{"compound": "CsRbOsO4", "space_group": "I-4", "method": "DFT (PBEsol)", "static dielectric constant ε0": 5.2}
{"compound": "Na2LiO3", "space_group": "Cm", "method": "r2SCAN meta-GGA", "static dielectric constant ε0": 5.1}